Q: What does PBE give for T′-Nd2CuO4 (remark: 4f moments left out)?
A: The net magnetic moment is 0.00 μB per atom.

Task: estimate the HSE06, on the structure from r2SCAN result for orthorhombic InS (Pnnm).
Answer: electronic permittivity in HSE06 7.48

Q: What does r2SCAN+rVV10 give for orthorhombic BrH$_2$O$_2$Sc (Pnma)?
A: The volume is 11.3 Å³ per atom.

Q: What does r²SCAN give for orthorhombic Eu$_2$RhSi$_3$ (C222$_1$)?
A: The volume is 20.8 Å³ per atom.

Q: What does PBEsol give for hexagonal AsCeNi (P$\bar{6}$m2)?
A: The energy to lift an f electron into the empty bands, in the Hubbard-I limit is 1.4 eV.

Q: What does r²SCAN give for triclinic Li$_4$NbO$_7$Os (P1)?
A: The largest atomic moment is 1.26 μB, the magnetisation is 0.00 T and the lead of parallel spins over the best other order is -17 meV per magnetic atom.

Task: estimate the r²SCAN result for orthorhombic GdRu$_2$Si (Cmcm).
Answer: density 8.95 g/cm³, energy above competing phases 40 meV/atom and cohesive energy 5.96 eV/atom

Q: What does r²SCAN give for orthorhombic ScTc (Pmma)?
A: The computed band gap is 0.00 eV.